First-principles data

crystal; symmetry; case; theory; remark; result
Ag10AlCd; C2/m; -; MACE-MPA-0 (machine-learned potential); -; "transverse elastic wave velocity in the polycrystal 1.549 km s⁻¹; Debye temperature from elastic wave velocities 198.5 K"
TiNb5; C2/m; Zr dopant on a Ti site, substituted fraction x = 1/4; HSE; -; ΔE_sub 0.26 eV
Mn2CuGe; P4/mmm; -; r2SCAN+rVV10; -; "electronic DOS in a window of about ±0.4 eV centered on the Fermi energy 0.619 states/eV per atom; spin polarisation in the vicinity of the Fermi level -33.47 %; maximum site-projected spin moment 3.228 μB"
GeSSe; P21/c; ultrathin sheet, 2-layer slab; DFT-LDA; -; valence band maximum below the vacuum level 6.18 eV
InGaSe2; P4/mmm; -; GAM; doubtful; energy relative to the composition-weighted average of InSe and GaSe in their Fm-3m forms 3.075 meV/atom
Hg3Se2Cl2; I213; P substituting for Se, 1 in 8; GGA-PBEsol; -; "total spin magnetic moment of the cell 0.998 μB; maximum site-projected spin moment 0.251 μB"
CaYCuTe3; P21/m; -; GGA-PBEsol; -; ΔE_f -1.15 eV atom⁻¹
Mg2YPd5; I4/mmm; Pb dopant on a Mg site, substituted fraction x = 1/8; GAM; -; electronic DOS in a window of about ±0.4 eV centered on the Fermi energy 0.364 states/eV per atom
V3Mo3Sn2; R32; -; r²SCAN; -; electronic DOS in a window of about ±0.4 eV centered on the Fermi energy 0.533 states/eV per atom
Ba4SiCl4; C2/m; (001) surface, 9.7 Å film; GGA-PBEsol; -; EA 2.40 eV
LuCuC; P42/mmc; -; PET-OMat-S (machine-learned potential); -; volume per atom 15.0 Å³ per atom
CsSmS2; P63/mmc; -; HSE; -; maximum site-projected spin moment 5.255 μB
Mg2Zn3Al2; C2/m; (100) surface, 9.1 Å film; GGA-PBEsol; -; vacuum work function 3.89 eV
Hf3Co2Cu2Au; Ama2; -; HSE; -; electronic DOS in a window of about ±0.4 eV centered on the Fermi energy 0.480 states/eV per atom
Ca2AsH; P4/nmm; (1 0 0) surface plane, film thickness 6.5 Å; SCAN+rVV10; doubtful: it includes the strain energy of another functional's geometry; E_surf 0.81 J/m2
HfNi4Al3; P4/mmm; neutral Al-on-Hf antisite, 32-atom supercell; r²SCAN; -; electronic DOS in a window of about ±0.4 eV centered on the Fermi energy 0.483 states/eV per atom